Calculated properties

| crystal | space group | case | theory | remark | substitution energy [eV] |
|---|---|---|---|---|---|
| Al4Ga2N3P3 | P3m1, trigonal | Te_{P} (next to 4 Ga), site fraction 1/12 | r2SCAN | doubtful | 2.1 |
| Nb2Ru2Au | P4/mbm | Pt substituting for Au, 1 in 6 | r2SCAN+rVV10 | - | -0.6 |